An O atom (bonded to 1 Ga and 2 Zn at 1.80 to 1.92 Å) in amorphous phase of In-Ga-Zn-O with 1:1:2 cation stoichiometry (quenched structure 8, no defects) was studied in r²SCAN with semicore states (remark: such values missed their lab check; a learned potential made the glass), where its NQCC C_Q for ¹⁷O equals 4.78 MHz.

one Sc atom on free-standing monolayer 1T-PtS2 with one S vacancy in the upper face was studied in RPBE on r²SCAN+rVV10 geometries (remark: the same calculation in r2SCAN+rVV10 missed its lab check; at its deepest site the atom has taken the place of one Pt, which it pushed off; a lower state that displaces an atom of the sheet isn't counted), where its binding energy at the most stable site, relative to the free atom (positive = bound) equals 5.41 eV and its energy change from an adatom on the pristine sheet to the most stable site equals -1.77 eV.

Within DD-PBE0 on HSE06 geometries, C on Si's site next to Mg on Si's site in 4H-SiC in P63mc (4H polytype, charge +1, spin 3/2, on the hexagonal site of Si and the quasi-cubic site of Si, about Cs symmetry, nucleus: Mg with 4 C at 2.13 to 2.24 Å, part of the defect, 3.02 Å from the atom with the most spin) is found to have a Voronoi atomic spin population ρ of 0.094 electrons.

Within r²SCAN, a Ga atom (bonded to 4 O; 3.75 Å from the defect) at an O vacancy holding one H (charge -1; as H on metal; the missing O was bonded to 2 Ga and 2 Zn; nearest metals Ga at 1.1 Å, Ga at 1.7 Å, Zn at 2.3 Å, Zn at 2.4 Å and Zn at 3.5 Å) in amorphous GaZnO_x (Ga/Zn = 1/1) (remark: not checked against measurements; a learned potential made the glass; metals trap two of the electrons; without the cell's charged background, about 0.2 eV higher per unit of positive charge; with the core hole its sign may differ) is found to have an initial-state Ga 1s binding energy relative to the average for gallium in the defect-free film of 0.32 eV and an initial-state Ga 1s core-level shift (CLS) from the same atom's binding energy in the pristine structure of -0.08 eV.

A Ga atom (bonded to 4 O; 2.65 Å from the defect) at an O vacancy holding one H (charge +1; as H on metal; the missing O was bonded to 2 In and 2 Zn; nearest metals Zn at 1.9 Å, Zn at 2.0 Å, In at 2.2 Å, In at 2.4 Å and Ga at 3.3 Å) in amorphous In-Ga-Zn oxide (In:Ga:Zn = 5:1:3) was studied in r²SCAN (remark: such values missed their lab check; a learned potential made the glass), where its ⁷¹Ga quadrupolar coupling constant C_Q equals 8.5 MHz and its quadrupole asymmetry parameter η equals 0.71.

An O atom (bonded to 2 In and 2 Zn; to 2 In and 1 Zn without the defect; 2.73 Å from the defect) at interstitial H (charge -1; as a hydroxyl; nearest metals Zn at 2.6 Å, Zn at 2.6 Å, In at 2.6 Å, In at 2.8 Å and In at 2.8 Å) in amorphous In-Ga-Zn oxide (In:Ga:Zn = 2:1:3) was studied in r²SCAN (remark: not checked against measurements; a learned potential made the glass; it may ionize in a larger cell; metals trap two of the electrons, and in HSE06 such forms are almost never as stable as charge +1; includes a lasting rearrangement of the glass; without the cell's charged background, about 0.2 eV higher per unit of positive charge; with the core hole its sign may differ), where its initial-state O 1s binding energy relative to the average for oxygen in the defect-free film equals 0.07 eV and its initial-state O 1s core-level shift (CLS) from the same atom's binding energy in the pristine structure equals 0.29 eV.

Within r²SCAN, MgZnO2 (Pmc21) with Sb on 3.12% of the Mg sites (6.6×10²⁰ cm⁻³) (ordered alloy, periodic array of neutral dopants, at the undoped r2SCAN lattice, no spin-orbit coupling) (remark: not checked against measurements) is found to have a doping shift ΔEv of the lowest-energy component of the split VB edge of -0.259 eV, a share of the valence-band-edge spectral weight in the lowest split level of 13 %, a shift caused by doping in the second lowest of the levels split from the top of the valence band of 0.012 eV, a spectral weight of the second-lowest VBM-derived level of 49 %, a shift on doping of the third-lowest level of the split valence band edge of 0.056 eV and a spectral weight of the third-lowest level into which the valence band edge splits of 31 %.

the O-site Cl dopant in amorphous InGaZnO (In/Ga/Zn = 2/3/1) (O site originally coordinated by two Ga (1.88, 2.02 Å), one Zn (2.12 Å) and one In (2.22 Å)) was studied in HSE06 (remark: a learned potential made the glass; not checked against measurements; one site in one model; one of its charges may have a lower form; includes a lasting rearrangement of the glass), where its (+/-) defect level below the bottom of the conduction band equals -0.79 eV.

Within DD-PBE0 on HSE06 geometries, the complex formed by a F-on-O substitution and a Zr-on-Si substitution in α-quartz silicon dioxide (charge 0, spin 1/2, about C1 symmetry, nucleus: Si with 3 O at 1.61 to 1.62 Å and 1 F at 1.69 Å, 3.01 Å from the atom with the most spin) (remark: this charge is never the stable one) is found to have a Voronoi atomic spin population ρ of 0.167 electrons.

An Ag-on-Sb substitution in stibnite antimony(III) sulfide (at the 4c position, 6 × S at ⟨d⟩ = 2.84 Å, Δμ = 0 for every species exchanged, relative to its elemental phase) was studied in HSE06 (remark: a lower state may be missing; not checked against measurements), where its formation energy ΔEf with the Fermi level at the center of the bandgap equals 0.53 eV, its thermodynamically stable charge state at EF = E_VBM + Eg/2 equals -2 e, its E_f(q = +2, EF = E_VBM) equals 0.82 eV, its E_f(q = 0, EF = E_VBM) equals 1.28 eV, its E_f(q = -2, EF = E_VBM) equals 2.37 eV and its E_f(q = -4, EF = E_VBM) equals 5.72 eV.

In on Ta's site in amorphous Ni50Ta50 (mean over sites) was studied in r²SCAN (remark: not checked against measurements; a learned potential made the glass; only 2 sites gave a value), where its E_sub with μ_In and μ_Ta set to the bulk elements equals 0.39 eV.

the reaction RuCl2(CO)3(g) + Al(CH3)3(g) → RuAl(s) + 1/2 C2H6(g) + 2 CH3Cl(g) + 3 CO(g) was studied in r²SCAN+rVV10//rev-vdW-DF2 (remark: this method missed its lab check, putting depositions too far uphill), where its reaction energy (electronic) equals 1.14 eV, its thermodynamic driving force as ΔG of reaction at 200 °C, each gas at 1 bar equals -0.89 eV, its thermodynamic driving force as ΔG of reaction at 300 °C, each gas at 1 bar equals -1.29 eV and its thermodynamic driving force as ΔG of reaction at 400 °C, each gas at 1 bar equals -1.68 eV.

Within harmonic transition-state theory on rev-vdW-DF2, the surface reaction HCOOH(ads) + F(ads) → HCOO(ads) + HF(ads) on Ir(100) (remark: this method missed its lab check on barriers; a lower minimum lies just before the saddle) is found to have a log10 of the forward rate constant in s⁻¹ at 200 °C, per site at unit coverages of 13.0, a log10 of the forward rate constant in s⁻¹ at 300 °C, per site at unit coverages of 12.7 and a log10 of the forward rate constant in s⁻¹ at 400 °C, per site at unit coverages of 12.5.

Within r²SCAN with half a core hole, an O atom (neighbours Ga at 1.81 Å (which has 4 O), Ga at 1.89 Å (5 O), Ga at 2.19 Å (5 O)) in amorphous Ga2O3 (a-Ga2O3) (quenched structure 6, no defects, broadening of 1 eV, energy axis shifted so the ZnO peak matches experiment) (remark: such values missed their lab check; a learned potential made the glass) is found to have an O K-edge absorption onset at a cross section of 0.25 Mb of 531.91 eV, a center of gravity of the O K-edge absorption from 528 to 548 eV of 539.31 eV, a photon energy of the 1st of 3 absorption maxima at the oxygen K edge of 534.1 eV, an energy of the 2nd of 3 maxima in the oxygen K-edge X-ray absorption spectrum of 538.6 eV and a photon energy at the 3rd of 3 O K-edge absorption maxima of 541.6 eV.

Within HSE06+D3(BJ)//r²SCAN+rVV10, Zn_4 cluster on β-Si3N4(10-10) with 4.5 NH2 and 4.5 NH groups per nm² (no chemical reaction with the support) (remark: the same calculation in r2SCAN+rVV10 missed its lab check; may include a change of the surface itself) is found to have a heaped or upright minus flat-lying energy difference of -0.37 eV.

A Ga atom (with a share of the trapped electrons; neighbours O at 1.88 and 2.14 Å; H at 1.61 Å; nearest metal Zn at 2.46 Å; 1.19 Å from the defect) at an O vacancy with one H 2.2 Å away (charge -1; as H on metal; the missing O was bonded to 2 Ga and 1 Zn; the metals nearest to the vacant site are Ga at 1.2 Å, Zn at 1.9 Å, Ga at 2.4 Å, Ga at 2.7 Å and Zn at 3.1 Å) in amorphous GaZnO_x (Ga/Zn = 2/1) was studied in LAK on r²SCAN geometries (remark: such values missed their lab check; a learned potential made the glass; metals trap two of the electrons; the sign means little, as η is near 1), where its ⁷¹Ga quadrupolar coupling constant C_Q equals -43.3 MHz and its quadrupole asymmetry parameter η equals 0.87.

Within optB88-vdW//rev-vdW-DF2, Ru(Me-amd)2(CO)2 adsorbed on Ru/Si-terminated CsCl-type RuSi(110) (Me-amd: N,N'-dimethylacetamidinate) (remark: the same calculation in rev-vdW-DF2 missed its lab check) is found to have an energy of adsorption (negative = exothermic) of -1.38 eV.

An Al self-interstitial in AlN (aluminium nitride) (net spin moment: 0 μB for charge +3, 1 μB for charge +2, metastable defect configuration for charge +2) was studied in HISS (remark: one charge is never the lowest (negative U); one vibration describes it poorly; such barriers missed their lab check, and real ones can be far lower), where its Marcus barrier height for electron trapping at the defect with charge +3 equals 0.04 eV and its Marcus activation energy for hole capture by the defect in charge state +2 equals 0.98 eV.

one H atom filling a single Al vacancy in the top atomic layer of the Al-terminated (110) facet of Al3Ti (side-of-vacancy site for H, vacancy formation energy included) was studied in RPBE on rescaled rev-vdW-DF2 geometries (remark: the same calculation in rev-vdW-DF2 missed its lab check on pure metals), where its replacement energy of Al by H, with ½ H2(g) as the H source and solid Al as the Al reservoir equals 0.96 eV and its seg. energy (ref. like site at depth 5.4 Å, negative favors this site) equals -1.26 eV.

Within r²SCAN, V on Hf's site in amorphous Hf41Si11N48 (mean over sites) (remark: not checked against measurements; a learned potential made the glass; some hops differ from the host atom's; sites were chosen for an easy hop of the host's atom) is found to have an attractive interaction energy with a neighbouring Hf vacancy (negative if repulsive) of -0.42 eV and a vacancy-hop activation energy relative to Hf self-diffusion (migration barrier difference minus binding energy) of -0.36 eV.

Vacancy-assisted Cd migration in hexagonal TaN (tantalum mononitride) in P-6m2, #187 (occupying the N lattice site, associated with a missing N atom) was studied in RPBE on r²SCAN geometries (remark: not checked against measurements; a structure wasn't relaxed in its final electronic state; activation energies built on it missed their lab check), where its Em in the (001) plane equals 3.46 eV, its upper bound on the barrier to 3D long-range migration, Em equals 4.00 eV and its highest transition-state energy among the impurity hops, referenced to the ground-state impurity–vacancy complex equals 1.46 eV.

Within ωB97X-D3(BJ), gaseous NbCl5(SMe2)⁻ (doublet, anion of: pentachloro(dimethyl sulfide)niobium) is found to have a maximum Hirshfeld Nα − Nβ on one Cl atom of 0.06 and a Hirshfeld spin population on the dimethyl sulfide ligand of 0.03.

the reaction Ru(C2H5)Cp(CO)2* → Ru(C2H5)Cp(CO)* + CO* on Ru(0001) precovered with 7.5 CO per nm² (A = 1.59 nm²) was studied in harmonic transition-state theory on rev-vdW-DF2 (remark: this method missed its lab check on clean surfaces' barriers; may be too fast, as any rise to the separated fragments isn't counted), where its log10 of the rate constant of the forward reaction in s⁻¹ at 200 °C equals 10.3, its log10 of the rate constant of the forward reaction in s⁻¹ at 300 °C equals 10.8, its log10 of the rate constant of the forward reaction in s⁻¹ at 400 °C equals 11.2 and its log10 of the probability of reaction per impinging gas molecule at 300 °C, provided the layer does not block it equals 0.0.

bulk α-PbO2-type (Pbcn) GeO2 was studied in one-shot HSE06 on r²SCAN+rVV10 orbitals and geometries (remark: not checked against measurements), where its excess energy over the rutile-type (P42/mnm) bulk crystal equals 115.0 meV per cation.

Within r²SCAN, an O atom (bonded to 2 Ga and 1 Zn; 2.76 Å from the defect) at an O vacancy holding one H (charge -1; as H on metal; the missing O was bonded to 2 Ga and 1 Zn; nearest metals Ga at 1.5 Å, Ga at 1.5 Å, Zn at 2.0 Å, Zn at 3.8 Å and In at 3.8 Å) in amorphous InGaZnO4 (a-InGaZnO4) (remark: not checked against measurements; a learned potential made the glass; metals trap two of the electrons, and in HSE06 such forms are almost never as stable as charge +1; without the cell's charged background, about 0.2 eV higher per unit of positive charge; with the core hole its sign may differ) is found to have an initial-state O 1s binding energy relative to the average for oxygen in the defect-free film of 0.44 eV and an initial-state O 1s core-level shift (CLS) from the same atom's binding energy in the pristine structure of -0.25 eV.

Within r²SCAN+rVV10, one CO2 molecule in non-crystalline As2Se3 (at one cell's bottleneck, in a ring of 9 As and 8 Se atoms, centred 2.72 Å from the nearest atom of the undisturbed glass, closest contact O to As 2.80 Å, at the transition state) (remark: a learned potential made the glass; a lower path may be missing) is found to have a net molecular charge (Bader) of -0.11 e, a largest bond distance within the molecule of 1.171 Å, a Δr_max of the host atoms of 0.99 Å and a glass strain energy of 0.54 eV.

Within rev-vdW-DF2, the bond scission of adsorbed CH2CHCHC that gives CHCHCHC* and H* on platinum (111) (remark: not checked against measurements) is found to have an energy of reaction with all species adsorbed separately of 0.24 eV.

An In atom (bonded to 6 O; 2.58 Å from the defect) at interstitial H (charge -1; as a hydroxyl; nearest metals In at 2.5 Å, In at 2.6 Å, In at 2.7 Å, In at 2.8 Å and In at 2.9 Å) in amorphous In2O3 (a-In2O3) was studied in r²SCAN (remark: not checked against measurements; a learned potential made the glass; it may ionize in a larger cell; metals trap two of the electrons, and in HSE06 such forms are almost never as stable as charge +1; includes a lasting rearrangement of the glass; without the cell's charged background, about 0.2 eV higher per unit of positive charge; with the core hole its sign may differ), where its initial-state In 1s binding energy relative to the average for indium in the defect-free film equals 0.20 eV and its initial-state In 1s core-level shift (CLS) from the same atom's binding energy in the pristine structure equals 0.17 eV.

Interstitial K in ceria (CeO2) in Fm-3m was studied in r²SCAN, where its Q_Bader(K), q = +1 equals 0.73 e.

the gas-phase protolysis Mo((CH3)3CN)2(N(CH3)2)2 + CH3OH → Mo((CH3)3CN)2(N(CH3)2)(CH3O) + HN(CH3)2 was studied in transition-state theory with Eckart tunneling on r²SCAN-D4//ωB97X-D3(BJ) (remark: the same calculation in ωB97M-V missed its lab check on rates), where its log10 rate constant (cm3 molecule-1 s-1, 100 °C, high-P limit) equals -16.1, its log10 rate constant (cm3 molecule-1 s-1, 200 °C, high-P limit) equals -16.0, its log10 rate constant (cm3 molecule-1 s-1, 300 °C, high-P limit) equals -16.0 and its log10 rate constant (cm3 molecule-1 s-1, 400 °C, high-P limit) equals -15.9.

Within HSE06 ΔSCF on r²SCAN+rVV10 geometries, a surface Zr atom (bonded to 7 O, and to F of the adsorbate; 1.2 Å below the adsorbate-free surface's top heavy atom) beside intact adsorbed hexafluorobutadiene on hydroxylated m-ZrO2(-111) at a bridging OH coverage of 4.5 nm⁻² (surface coverage 0.75 nm⁻²) (remark: its lab check passed, but had no case like this; its calibration, in a metal, may not carry over; less sure for a transition metal in a compound) is found to have a Zr 3d5/2 core ionization energy (relative to the vacuum level of the surface with no adsorbate, calibrated using one experimental peak) of 186.75 eV.

A Ga atom (bonded to 5 O; 3.10 Å from the defect) at interstitial H (charge -1; as H on metal; nearest metals Ga at 1.5 Å, Ga at 2.7 Å, Ga at 2.8 Å, Ga at 2.9 Å and Ga at 3.1 Å) in amorphous In-Ga oxide (In:Ga = 1:5) was studied in r²SCAN (remark: not checked against measurements; a learned potential made the glass; usually not the lowest form at this charge; without the cell's charged background, about 0.2 eV higher per unit of positive charge; with the core hole its sign may differ), where its initial-state Ga 1s binding energy relative to the average for gallium in the defect-free film equals 0.50 eV and its initial-state Ga 1s core-level shift (CLS) from the same atom's binding energy in the pristine structure equals -0.28 eV.